Simulation summary

intermetallic Cr3W6Ta2 [C2/m] | DFT (r2SCAN) | mean distance between the tantalum site and the 14 closest atoms: 2.903 Å